Calculations on KHoP4O12 (space group C2/c) with r²SCAN yield an electron density of states mass of 0.52 m_e, an effective density of conduction states at 300 K of 9.3e+18 per cm³, a distance to the next conduction band of 0.71 eV, a hole mass of 9.0 m_e, a hole density of states mass of 11 m_e and an effective density of valence states at 300 K of 9.6e+20 per cm³.
Calculations on RbLuF4 (space group Cmcm) with r²SCAN yield an electron density of states mass of 0.57 m_e, an effective density of conduction states at 300 K of 1.1e+19 per cm³, a distance to the next conduction band of 1.68 eV, a hole mass of 34 m_e, a hole density of states mass of 23 m_e and an effective density of valence states at 300 K of 2.8e+21 per cm³.
With r²SCAN+rVV10, we obtain for Gd2TeS2 (space group P-3m1) an electron density of states mass of 2.0 m_e, an effective density of conduction states at 300 K of 7.2e+19 per cm³, a distance to the next conduction band of its spin of 0.04 eV, a hole mass of 0.55 m_e, a hole density of states mass of 0.50 m_e and an effective density of valence states at 300 K of 9e+18 per cm³.
Calculations on FrAlP2S7 (space group C2) with r²SCAN+rVV10 yield an electron density of states mass of 4.5 m_e, an effective density of conduction states at 300 K of 2.4e+20 per cm³, a distance to the next conduction band of 0.20 eV, a hole mass of 3.1 m_e, a hole density of states mass of 4.2 m_e and an effective density of valence states at 300 K of 2.1e+20 per cm³.
With r²SCAN+U, we obtain for Mn3O5(OH) (space group Cm) an electron density of states mass of 5.7 m_e, an effective density of conduction states at 300 K of 3.4e+20 per cm³, a distance to the next conduction band of its spin of 0.20 eV, a distance to the conduction bottom of the other spin of 0.27 eV, a hole mass of 2.2 m_e and a hole density of states mass of 2.7 m_e.
Calculations on Rb2LiAl3H12 (space group R-3m) with r²SCAN yield an electron density of states mass of 0.50 m_e, an effective density of conduction states at 300 K of 8.8e+18 per cm³, a distance to the next conduction band of 1.27 eV, a hole mass of 0.93 m_e, a hole density of states mass of 1.8 m_e and an effective density of valence states at 300 K of 6.3e+19 per cm³.
With r²SCAN+rVV10, we obtain for Cs2KBP2 (space group C2/m) an electron density of states mass of 1.0 m_e, an effective density of conduction states at 300 K of 2.7e+19 per cm³, a distance to the next conduction band of 0.37 eV, a hole mass of 9.2 m_e, a hole density of states mass of 9.9 m_e and an effective density of valence states at 300 K of 7.8e+20 per cm³.
With r²SCAN+rVV10, we obtain for CuAl2Cl8 (space group P2_1/c) an electron density of states mass of 17 m_e, an effective density of conduction states at 300 K of 1.7e+21 per cm³, a distance to the next conduction band of its spin of 0.00 eV, a distance to the conduction bottom of the other spin of 4.33 eV, a hole mass of 11 m_e and a hole mass within layers of 8.4 m_e.
Calculations on Cu2IBr3 (space group Pm) with r²SCAN+rVV10 yield an electron density of states mass of 8.3 m_e, an effective density of conduction states at 300 K of 6e+20 per cm³, a distance to the next conduction band of its spin of 0.01 eV, a hole mass of 1.3 m_e, a hole density of states mass of 4.0 m_e and an effective density of valence states at 300 K of 2e+20 per cm³.
With r²SCAN+U+rVV10, we obtain for VBr2 (space group R-3m) an electron density of states mass of 5.7 m_e, an effective density of conduction states at 300 K of 3.4e+20 per cm³, a distance to the next conduction band of its spin of 0.00 eV, a hole mass of 5.0 m_e, a hole density of states mass of 6.4 m_e and an effective density of valence states at 300 K of 4e+20 per cm³.
With r²SCAN, we obtain for LiLa2TcO6 (space group P2_1/c) an electron density of states mass of 2.6 m_e, an effective density of conduction states at 300 K of 1e+20 per cm³, a distance to the next conduction band of its spin of 0.00 eV, a distance to the conduction bottom of the other spin of 0.78 eV, a hole mass of 5.7 m_e and a hole density of states mass of 6.3 m_e.
With r²SCAN+rVV10, we obtain for Sr4SnS5 (space group I4) an electron density of states mass of 0.79 m_e, an effective density of conduction states at 300 K of 1.8e+19 per cm³, a distance to the next conduction band of 0.49 eV, a hole mass of 0.65 m_e, a hole density of states mass of 4.4 m_e and an effective density of valence states at 300 K of 2.3e+20 per cm³.
Calculations on Cs2Rb3IO6 (space group C2/m) with r²SCAN yield an electron density of states mass of 0.46 m_e, an effective density of conduction states at 300 K of 7.9e+18 per cm³, a distance to the next conduction band of 2.07 eV, a hole mass of 8.4 m_e, a hole density of states mass of 16 m_e and an effective density of valence states at 300 K of 1.6e+21 per cm³.
Calculations on TiV2O6 (space group Cm) with r²SCAN+U yield an electron density of states mass of 9.7 m_e, an effective density of conduction states at 300 K of 7.5e+20 per cm³, a distance to the next conduction band of its spin of 0.20 eV, a hole mass of 17 m_e, a hole density of states mass of 19 m_e and an effective density of valence states at 300 K of 2e+21 per cm³.
Calculations on C10H8O6Zn (space group C2/c) with r²SCAN+rVV10 yield an electron density of states mass of 10 m_e, an effective density of conduction states at 300 K of 8.4e+20 per cm³, a distance to the next conduction band of 0.00 eV, a hole mass of 11 m_e, a hole density of states mass of 11 m_e and an effective density of valence states at 300 K of 9.7e+20 per cm³.
Calculations on SrYCuSe3 (space group P2_1/m) with r²SCAN+rVV10 yield an electron density of states mass of 1.2 m_e, an effective density of conduction states at 300 K of 3.5e+19 per cm³, a distance to the next conduction band of 0.56 eV, a hole mass of 1.2 m_e, a hole density of states mass of 3.4 m_e and an effective density of valence states at 300 K of 1.6e+20 per cm³.
Calculations on C12H20N10O6Zn (space group P-1) with r²SCAN+rVV10 yield an electron density of states mass of 13 m_e, an effective density of conduction states at 300 K of 1.2e+21 per cm³, a distance to the next conduction band of 0.09 eV, a hole mass of 17 m_e, a hole density of states mass of 12 m_e and an effective density of valence states at 300 K of 1.1e+21 per cm³.
Calculations on RbKV2Br8 (space group R-3) with r²SCAN+U+rVV10 yield an electron density of states mass of 10 m_e, an effective density of conduction states at 300 K of 8.1e+20 per cm³, a distance to the next conduction band of its spin of 0.00 eV, a distance to the conduction bottom of the other spin of 0.95 eV, a hole mass of 9.9 m_e and a hole density of states mass of 9.0 m_e.
Calculations on Fr2AuCl4 (space group P4/mmm) with r²SCAN+rVV10 yield an electron density of states mass of 20 m_e, an effective density of conduction states at 300 K of 2.2e+21 per cm³, a distance to the next conduction band of its spin of 1.78 eV, a hole mass of 15 m_e, a hole density of states mass of 15 m_e and an effective density of valence states at 300 K of 1.4e+21 per cm³.
Calculations on KIn2AcBr6 (space group R3) with r²SCAN+rVV10 yield an electron density of states mass of 3.8 m_e, an effective density of conduction states at 300 K of 1.9e+20 per cm³, a distance to the next conduction band of 0.14 eV, a hole mass of 3.1 m_e, a hole density of states mass of 4.0 m_e and an effective density of valence states at 300 K of 2e+20 per cm³.
Calculations on LiTbO2 (space group Pnma) with r²SCAN yield an electron density of states mass of 1.3 m_e, an effective density of conduction states at 300 K of 3.6e+19 per cm³, a distance to the next conduction band of 0.00 eV, a hole mass of 4.0 m_e, a hole density of states mass of 12 m_e and an effective density of valence states at 300 K of 9.9e+20 per cm³.
Calculations on La3Sc2Ga3O12 (space group Ia-3d) with r²SCAN yield an electron density of states mass of 0.49 m_e, an effective density of conduction states at 300 K of 8.6e+18 per cm³, a distance to the next conduction band of 0.83 eV, a hole mass of 8.0 m_e, a hole density of states mass of 11 m_e and an effective density of valence states at 300 K of 9.2e+20 per cm³.
Calculations on Cs2SiS3 (space group C2/m) with r²SCAN+rVV10 yield an electron density of states mass of 2.1 m_e, an effective density of conduction states at 300 K of 7.4e+19 per cm³, a distance to the next conduction band of 0.28 eV, a hole mass of 6.4 m_e, a hole density of states mass of 7.9 m_e and an effective density of valence states at 300 K of 5.6e+20 per cm³.
Calculations on Ba3OSeS (space group P2_1/m) with r²SCAN+rVV10 yield an electron density of states mass of 0.74 m_e, an effective density of conduction states at 300 K of 1.6e+19 per cm³, a distance to the next conduction band of 0.50 eV, a hole mass of 1.3 m_e, a hole density of states mass of 3.0 m_e and an effective density of valence states at 300 K of 1.3e+20 per cm³.